Task: estimate the DD-r2SCANH with spin-orbit coupling result for the strontium scandium selenide SrSc₂Se₄ (Fd3̄m).
Answer: lowest direct band-to-band transition energy minus band gap in DD-r2SCANH 0.00 eV

Q: What does r2SCAN+rVV10 give for the thallium manganese tin telluride Tl₂MnSnTe₄ (I4̄2m)?
A: The largest atomic magnetic moment is 4.39 μB, the μ_0M_s is 0.00 T and the energetic preference for ferromagnetism over the lowest-lying alternative ordering is -17 meV per magnetic atom.